Computed values

With optB88-vdW//rev-vdW-DF2, we obtain for dissociation of adsorbed TaBr5 into TaBr4* and Br* on Si-terminated TaSi2(10-12) bearing 3.9 N(CH3)2 per nm² (in-plane cell area 1.53 nm²) (remark: the same calculation in rev-vdW-DF2 missed its lab check on clean surfaces' barriers; the surface itself rearranges) an energy of the transition state relative to the gas-phase reactant of -0.28 eV.

Calculations on a C atom (in C4H12NSi; bonded to 2 H, N and C; one of 2 alike) of the adsorbed product of the step O-H* + SiH2(NEt2)2 → O-SiH2(NEt2)* + HNEt2 on hydroxylated anatase TiO2(001), with 4.7 terminal OH per nm² (coverage 0.78 per nm²) with r2SCAN ΔSCF on r2SCAN+rVV10 geometries (remark: not checked against measurements; the real surface's full reconstruction is left out; the product may have lower forms) yield a core-level C 1s binding-energy shift (relative to C bonded to 2 H, N and C in gaseous SiH2(NEt2)2) of -0.55 eV, an initial-state part of the C 1s shift (relative to C bonded to 2 H, N and C in gaseous SiH2(NEt2)2) of 0.46 eV and a final-state (screening) part of the C 1s shift (relative to C bonded to 2 H, N and C in gaseous SiH2(NEt2)2) of -1.01 eV.

With r²SCAN, we obtain for Ga_{i}–B_{Ga} in GaN (charge 0, Cs symmetry, local vibrational mode: the highest of 4, mainly a stretch of N-B) a share of the mode's kinetic energy (on the defect's B) of 0.58, a share of the mode's kinetic energy (on an N 1.32 Å from the defect's B) of 0.42 and an angle of the motion from the c axis (for the defect's B) of 45 degrees.

Calculations on the gas-phase abstraction Cu(dmap)2 + H → Cu(CH3N(CH3)CH2C(CH3)O)(dmap) + H2 (dmap: 1-dimethylamino-2-propoxide) with ωB97M-V//ωB97X-D3(BJ) (remark: this method missed its lab check on activation energies; spin-contaminated) yield an activation enthalpy at 298 K (from separated reactants, singlet path) of 2.5 kJ/mol.

Calculations on the dissociation CH3CH2I* → CH2CH2I* + H* on the Mo(110) surface precovered with 1.1 toluene molecules per nm² (in-plane cell area 1.75 nm²) with harmonic transition-state theory on RPBE//rev-vdW-DF2 (remark: the path may rise further; only an estimate, as no saddle converged; further bonds break past the saddle) yield a log10 of the forward rate constant in s⁻¹ (200 °C) of 8.7, a log10 of the forward rate constant in s⁻¹ (300 °C) of 9.2 and a log10 of the forward rate constant in s⁻¹ (400 °C) of 9.7.

Calculations on dissolved Au in WC (P-6m2) (rich limits set by the pure elements or spontaneous vacancies, ignoring other compounds) with PBEsol on r2SCAN geometries (remark: the same calculation in r2SCAN missed its lab check) yield an equilibrium activation energy of diffusion by W vacancies, from its most stable site (W-rich) of 9.79 eV and an equilibrium activation energy of diffusion by W vacancies, from its most stable site (C-rich) of 9.30 eV.

With HSE06 ΔSCF on r2SCAN geometries, we obtain for an O atom (neighbours Ga at 1.84 Å (which has 4 O), Ga at 1.90 Å (5 O), In at 2.13 Å (5 O)) in amorphous InGaO_x (In/Ga = 1/5) (defect-free quenched configuration #5) (remark: not checked against measurements; a learned potential made the glass) a core-level O 1s binding-energy shift (relative to its element's mean in the defect-free film) of 0.16 eV.

With ωB97M-V//r2SCAN+rVV10, we obtain for the reaction Hf(CH3COO)* + 3 Cl* → Hf vacancy + HfCl3(CH3COO)(g) at a top Hf atom (originally bonded to 4 O and 3 Cl) on chlorinated (-111) facet of m-HfO2 carrying 9.2 Cl per square nanometre (surface area of 1.31 nm² per cell) (remark: not checked against measurements; includes the strain of a crowded layer; may include a rearrangement of the surface) a desorption energy of the etch product of 2.66 eV.